Computed values

Task: estimate the DFT-PBEsol result for a Sb adatom on bare TaC(100) (without surface reaction) (remark: the same calculation in r2SCAN+rVV10 missed its lab check).
Answer: single-atom adsorption strength relative to the gas-phase atom (higher = more strongly bound) 3.60 eV